{"formula": "hexagonal Cr4AlSnC2", "sg": "P-6m2", "case": "(0001) biaxial strain, ε∥ = +2.4%, ε⊥ = 0", "xc": "PBE", "DOS near EF (about ±0.2 eV) [states/eV per atom]": 0.725, "spin polarisation in the vicinity of the Fermi level [%]": 22.38, "max. atomic spin moment ms [μB]": 1.373}
{"formula": "rhombohedral Co3PtSi4", "sg": "R3", "case": "uniaxially strained by +1% along [0001]", "xc": "PBE", "DOS near EF (about ±0.2 eV) [states/eV per atom]": 0.441, "E(ε) − E(0) [meV per atom]": 0.850, "uniaxial normal stress (compression negative) [GPa]": 2.370}
{"formula": "tetragonal Cu2TlSe2", "sg": "I4/mmm", "case": "uniaxially strained by +3% along [100]", "xc": "PBEsol", "DOS near EF (about ±0.2 eV) [states/eV per atom]": 0.482, "E(ε) − E(0) [meV per atom]": 2.979, "uniaxial normal stress (compression negative) [GPa]": 1.691}
{"formula": "Ti2NbCN2", "sg": "P3m1", "xc": "PBE", "DOS near EF (about ±0.2 eV) [states/eV per atom]": 0.379}
{"formula": "orthorhombic TaNbB2", "sg": "Amm2", "case": "applied [001]–[100] shear of +2.25%", "xc": "SCAN", "DOS near EF (about ±0.2 eV) [states/eV per atom]": 0.207, "avg. Fermi velocity vF [10⁵ m/s]": 6.308}
{"formula": "monoclinic W2MoSi6", "sg": "C2/m", "case": "(010) biaxial strain, ε∥ = +1%, ε⊥ = 0", "xc": "PBEsol", "DOS near EF (about ±0.2 eV) [states/eV per atom]": 0.093, "E(ε) − E(0) [meV per atom]": 4.737, "mean in-plane stress (negative in compression) [GPa]": 5.605}
{"formula": "Ag5NiSn2", "sg": "Pmm2", "case": "+4.5% shear strain between [001] and [010]", "xc": "PBEsol", "DOS near EF (about ±0.2 eV) [states/eV per atom]": 0.350, "E(ε) − E(0) [meV per atom]": 2.368, "shear stress component [GPa]": 1.006}
{"formula": "Heusler LiAg2In", "xc": "PBE", "DOS near EF (about ±0.2 eV) [states/eV per atom]": 0.285, "avg. Fermi velocity vF [10⁵ m/s]": 12.24}
{"formula": "orthorhombic CoCuSi2", "sg": "Pmn21", "xc": "r2SCAN", "DOS near EF (about ±0.2 eV) [states/eV per atom]": 0.376}
{"formula": "ReWS4", "sg": "P-6m2", "xc": "LDA", "DOS near EF (about ±0.2 eV) [states/eV per atom]": 0.586}
{"formula": "monoclinic PdNi3Sn4", "sg": "Pm", "xc": "PBEsol", "DOS near EF (about ±0.2 eV) [states/eV per atom]": 0.285}
{"formula": "V3GeSe8", "case": "sheet, +2.4% in-plane biaxial strain", "xc": "PBE", "remark": "doubtful", "DOS near EF (about ±0.2 eV) [states/eV per atom]": 0.565, "spin polarisation in the vicinity of the Fermi level [%]": 17.21}
{"formula": "orthorhombic V3NbC4", "sg": "Cmmm", "xc": "PBEsol", "DOS near EF (about ±0.2 eV) [states/eV per atom]": 0.494}
{"formula": "orthorhombic ErHfC4", "sg": "Pmmm", "case": "(010) biaxial strain, ε∥ = +1.5%, ε⊥ = 0", "xc": "PBEsol", "DOS near EF (about ±0.2 eV) [states/eV per atom]": 0.900, "spin polarisation in the vicinity of the Fermi level [%]": -78.66, "max. atomic spin moment ms [μB]": 2.351, "E(ε) − E(0) [meV per atom]": 7.335, "mean in-plane stress (negative in compression) [GPa]": 7.613}
{"formula": "tetragonal Sr2HfNbO6", "sg": "P4/mmm", "xc": "PBE", "DOS near EF (about ±0.2 eV) [states/eV per atom]": 0.250}
{"formula": "Ta2Nb4C3", "sg": "P-3m1", "case": "-0.75% uniaxial strain along [1-100]", "xc": "PBEsol", "remark": "doubtful", "DOS near EF (about ±0.2 eV) [states/eV per atom]": 0.341}